Computed values

crystal, system, functional, remark, Fermi contact hyperfine constant of ⁷⁵As [MHz], ⁷⁵As anisotropic hyperfine constant b (A∥ = a + 2b) [MHz]
zinc-blende gallium arsenide, "Ag_Ga, charge -1, spin 1/2, about C1 symmetry, nucleus: As with 4 Ga at 2.45 to 2.47 Å, 3.95 Å from the atom with the most spin", HSE06, sensitive to the k-mesh; the isotropic part lacks core polarization; in a test radical the isotropic part was over 25% off the all-electron value, 20.9, 15.5